- cubic aluminium antimonide (F-43m, no. 216), under (111)[1-10] shear, all other stress components relaxed: DFT (r2SCAN) minimum eigenvalue of the acoustic tensor at 28% shear strain 2.6 GPa
- tetragonal iridium dioxide (P42/mnm, no. 136), rutile-type, [110] uniaxial tension, all other stress components relaxed: DFT (r2SCAN) (remark: past the first instability in r2SCAN) effective elastic modulus of the slowest sound wave at tensile strain ε = 15% 23.7 GPa
- cubic beryllium telluride (F-43m, no. 216), tensile loading in the [111] direction, uniaxial stress state: DFT (r2SCAN) effective elastic modulus of the slowest sound wave at tensile strain ε = 12.5% 9.2 GPa
- tetragonal niobium trialuminide (I4/mmm, no. 139), D0₂₂, equal biaxial tensile strain within the (110) plane, zero stress along the plane normal: DFT (r2SCAN) (remark: past the first instability in r2SCAN) effective elastic constant of the slowest sound wave at a biaxial strain of 14% 26.1 GPa